First-principles data

With r2SCAN, we obtain for Sr2CaAl7 (space group P-4m2) a near-Fermi-level density of states (DOS, window half-width ≈ 0.4 eV) of 0.364 states/eV per atom.

With HSE12s, we obtain for Ca2NH (110) (space group Fd-3m) (8.8 Å slab) a conduction band minimum below the vacuum level of 1.24 eV.

Calculations on a substitutional tin impurity at the nickel site in ilmenite NiTiO3 (x_Sn = 12.5%) with r2SCAN (remark: not the ground state) yield a lattice parameter a of 5.050 angstrom, a unit-cell edge length c of 13.86 angstrom, an average of the 6 shortest interatomic distances from the doping site of 2.072 angstrom and a volumetric strain based on volume per atom of 2.006 %.

Calculations on a substitutional boron impurity at the oxygen site in Sr3MgO (space group Pm-3m) (site fraction 1/8) with LDA yield a near-Fermi-level density of states (DOS, window half-width ≈ 0.4 eV) of 0.791 states/eV per atom.

Calculations on the (10-10) surface of MgCu3Zn2 (space group P63/mmc) (10.8 Å film) with WC yield a near-Fermi-level density of states (DOS, window half-width ≈ 0.2 eV) of 0.354 states/eV per atom.

Calculations on a neutral hydrogen interstitial in ordered Hg0.5Zn0.5Se0.75Te0.25 (space group P-4m2) (simulation box of 32 atoms) with PBEsol yield a computed E_LUMO − E_HOMO of 0.000 eV.

Calculations on Rb2GeClI3 (space group Immm) with vdW-DF2 yield a bulk elastic modulus of 15 GPa.

With HSE06, we obtain for Al substituting for Ga in PdGa (space group P213) (1 in 16) a near-Fermi-level density of states (DOS, window half-width ≈ 0.4 eV) of 0.242 states/eV per atom.

Calculations on NiYb (010) (space group Pnma) (5.8 Å slab) with PBEsol yield a mean distance to the closest neighbouring atom of 2.539 angstrom, a slab thickness between the outermost nuclei of 3.965 angstrom and a minimum atomic pair distance r_min of 2.278 angstrom.

With r2SCAN+D4, we obtain for Ba2AuCu (space group R3m) a near-Fermi-level density of states (DOS, window half-width ≈ 0.2 eV) of 0.644 states/eV per atom and an average Fermi velocity of 3.556 10⁵ m/s.

With r2SCAN, we obtain for the (10-10) surface of Rb2PuCl6 (space group P-3m1) (18.8 Å film) an ionisation energy of 6.07 eV.

Calculations on a substitutional silver impurity at the palladium site in Sr6PdNi (space group P-31c) (site fraction 1/4) with SevenNet-0 (machine-learned potential) yield a substitution energy E_sub of 0.93 eV.

Calculations on Mg3BN3 (space group P4/mmm) with HSE06 yield a median optical transition energy of 8.684 eV.

Calculations on half-Heusler TiNiSi with PBEsol (remark: doubtful) yield a ⟨ε_∞⟩ of 21.31 and a direction-averaged n(0) of 4.616.

With optB86b-vdW, we obtain for a neutral palladium vacancy (site 2 of 2) in ZrPd6Zn (space group P4/mmm) (relative to the pure elements, supercell of 32 atoms) (remark: doubtful: it includes the strain energy of another functional's geometry) a formation enthalpy of 1.80 eV.

With HISS, we obtain for YScIn2N4 (space group Cmmm) a computed widest band gap in the vicinity of the Fermi level of 1.522 eV and a computed E_LUMO − E_HOMO of 1.522 eV.

With r2SCAN, we obtain for MgTi2Nb (110) (space group P4/mmm) (9.3 Å slab) a computed VBM–CBM gap of 0.00 eV.

With HSE06, we obtain for ordered Hg0.4Zn0.6Se0.4Te0.6 (11-20) (space group R3m) (4.3 Å slab) an ionisation energy of 5.90 eV.

With PBEsol, we obtain for a neutral silver vacancy in Sc4Pd2AgGa (space group R-3m) (relative to the pure elements, supercell of 32 atoms) a formation enthalpy of 1.00 eV.

Calculations on a neutral platinum vacancy (next to 4 Cr and 8 Pt) in YCrPt6 (space group P4/mmm) (simulation box of 32 atoms) with PBEsol yield a near-Fermi-level density of states (DOS, window half-width ≈ 0.4 eV) of 0.909 states/eV per atom, a spin polarisation of the electronic states near the Fermi level of 45.30 % and a largest local magnetic moment (spin contribution) of 2.462 μB.

With HSE06, we obtain for Zr2FeSi2 (100) (space group P4/mbm) (12.3 Å slab) a computed VBM–CBM gap of 0.00 eV.

With SCAN+rVV10, we obtain for Hf8Sn (110) (space group I4/mmm) (13.4 Å slab) (remark: doubtful: it includes the strain energy of another functional's geometry) an E_surf of 2.23 J/m².

Calculations on HfCo2Ga5 (100) (space group I4/mmm) (3.9 Å slab) with PBEsol yield a work function Φ of 4.40 eV.

Calculations on a (010) surface slab of SrTa2O6 (film thickness ~8 Å, plane indexed on the ordered lattice) with sX-LDA yield a computed VBM–CBM gap of 4.96 eV.

Calculations on a neutral aluminum vacancy (site 2 of 2) in ordered Ga0.75Al0.25P0.625Sb0.375 (space group R3m) (relative to the pure elements, supercell of 48 atoms) with PET-OMAD-S (machine-learned potential) yield a formation enthalpy of 1.38 eV.

With LDA, we obtain for Ti2RhSi2 (100) (space group P4/mbm) (12.2 Å slab) a work function Φ of 4.33 eV.

With HSE06, we obtain for Ca2LuSbO6 (space group R-3) a formation energy per atom of -2.74 eV/atom.

Calculations on Zr2PdPtGe2 (space group Pmc21) with PBEsol yield a computed VBM–CBM gap of 0.00 eV.

With HSE06, we obtain for the (11-20) surface of InAl3As3Sb (space group R3m) (10.4 Å film) an E_surf of 0.61 J/m².

Calculations on a neutral hydrogen interstitial in Cu14ZnIn (space group P4/mmm) (simulation box of 32 atoms) with r2SCAN yield a greatest distance moved by any host atom of 0.057 angstrom.

Calculations on CdGaSbTe (11-20) (space group R3m) (4.4 Å slab) with HSE12s yield a computed E_g (direct) of 2.384 eV.

Calculations on a neutral manganese antisite on the rhodium site (8-fold site) in Ti2MnRh2CuGa2 (space group P-4m2) (simulation box of 32 atoms) with HSE12 yield a near-Fermi-level density of states (DOS, window half-width ≈ 0.4 eV) of 0.228 states/eV per atom.